DFT results

| Formula | Space group | Functional | Result | experiment |
|---|---|---|---|---|
| La2Ni2O5 | Cmmm | r2SCAN+U | formation energy -2.5 eV/atom | - |
| Li3TaO4 | P2/c | r²SCAN | density 5.92 g/cm³; cohesive energy 5.71 eV/atom | - |
| LiNb3O6 | No. 12 | r²SCAN | formation energy -2.7 eV/atom | - |
| F6LiMn2 | No. 136 | PBE | formation energy -2.5 eV/atom | - |
| F6KSb | No. 163 | HSE06 | formation energy -2.7 eV/atom | - |
| LaNi8 | No. 12 | r²SCAN | largest atomic moment 0.68 μB; magnetisation 0.40 T; size of the spin polarisation at Fermi level 62 %; lead of parallel spins over the best other order 12 meV per magnetic atom | - |
| Ni2Al2Si | P-3m1 | LDA | density 5.28 g/cm³; states at Fermi level 0.24 per eV per atom | - |
| KAs2F7 | Imm2 | r2SCAN+rVV10 | density 3.44 g/cm³; energy above competing phases 17 meV/atom; cohesive energy 3.81 eV/atom | - |
| Cs2Cu3F12Hf | No. 166 | r²SCAN | calculated least direct gap 1.29 eV | - |
| Cs2PSe5 | No. 2 | r2SCAN+rVV10 | magnetic moment 0.0 μB/atom | - |
| Ag2O4S | No. 70 | r2SCAN+rVV10 | density 5.71 g/cm³; cohesive energy 3.99 eV/atom | density = 5.45 g/cm³ (orthorhombic) |
| N2SrZn2 | No. 164 | G0W0 with the Wannier-Mott model (from r2SCAN) | energy of the lowest direct exciton by G0W0 and the Bethe-Salpeter equation 1.62 eV | - |
| Cl4FeRb | No. 63 | r2SCAN+U | formation energy -1.4 eV/atom | - |
| CrTiCl8 | F-43m | PBE | density 1.44 g/cm³; energy above competing phases 1 meV/atom; cohesive energy 3.40 eV/atom | - |
| GePdTi | No. 189 | PBE | formation energy -0.7 eV/atom | - |
| KTaCl6 | F-43m | r²SCAN | magnetic moment 0.0 μB/atom | - |
| CuF7FeRb | No. 14 | r2SCAN+U | calculated least direct gap 1.60 eV | - |
| Fe3Ir4Al | P4/mmm | r²SCAN | density 14.87 g/cm³; energy above competing phases 10 meV/atom; cohesive energy 6.17 eV/atom; states at Fermi level 0.24 per eV per atom | - |
| BiMgRb | No. 129 | PBE | volume 37 Å³/atom | - |
| BaBr4STl4 | No. 87 | HSE06 | calculated least direct gap 3.05 eV | - |
| Sr3N2Te | Pnma | r²SCAN | volume 25 Å³/atom | - |
| I6NiTh | No. 146 | r2SCAN+rVV10 | density 5.56 g/cm³; energy above competing phases 49 meV/atom; cohesive energy 3.45 eV/atom | - |
| B6Mo2Ti | No. 166 | r²SCAN | density 6.31 g/cm³; energy above competing phases 4 meV/atom; cohesive energy 6.57 eV/atom; states at Fermi level 0.29 per eV per atom | - |
| KrXe | No. 225 | PBE | volume 96 Å³/atom | - |
| F5Fe | No. 87 | r2SCAN+U | density 3.20 g/cm³; energy above competing phases 92 meV/atom; states at Fermi level 0.75 per eV per atom | - |
| CuKSe4Y2 | No. 63 | PBE | calculated least direct gap 1.05 eV | - |
| Fe2MoO4 | No. 28 | r²SCAN | volume 11 Å³/atom | - |
| PdPtZn2Sb2 | P-4m2 | r²SCAN | bulk modulus 96 GPa | - |
| Sc3AlC4 | Immm | r²SCAN | shear modulus 136 GPa; Young's modulus 323 GPa | - |
| AlIr2Mn2 | No. 166 | r²SCAN | largest atomic moment 3.73 μB; magnetisation 0.02 T; size of the spin polarisation at Fermi level 1 %; lead of parallel spins over the best other order -86 meV per magnetic atom | - |
| FeK2O5Y2 | No. 1 | r2SCAN+U | largest atomic moment 3.33 μB; magnetisation 0.00 T; lead of parallel spins over the best other order -56 meV per magnetic atom | - |
| AsCoSbV | No. 156 | r²SCAN | volume 17 Å³/atom | - |